Computed values

Compound	Space group	System	Functional	Remark	Isotropic hyperfine parameter a for zirconium-91 [MHz]
monoclinic O2Zr	-	F(O) defect, charge 0, spin 1/2, on the O site with 3 Zr at a mean 2.09 Å, about C1 symmetry, nucleus: Zr with 7 O at 2.06 to 2.29 Å, 5.73 Å from the atom with the most spin	HSE06 hybrid DFT	hardly checked against measurements for such a metal; much of the isotropic part may be the PAW potential's error; the isotropic part is numerically unsure by about 3 MHz; the orbital term is left out, and may be large; the isotropic part lacks core polarization	-6.82
HfO4Zr	Pc	C(O)-Vac(O) complex, polar orthorhombic phase, Hf and Zr in alternate (001) planes, charge +1, spin 1/2, on the O site with 2 Hf and 2 Zr at a mean 2.19 Å and the O site with 2 Hf and 2 Zr at a mean 2.19 Å, about C1 symmetry, nucleus: Zr with 6 O at 2.06 to 2.37 Å and 1 C at 2.45 Å, 2.45 Å from the atom with the most spin	PBEsol on HSE06 geometries	this charge is never the stable one; the isotropic part is numerically unsure by about 3 MHz; the isotropic part lacks core polarization	-13.5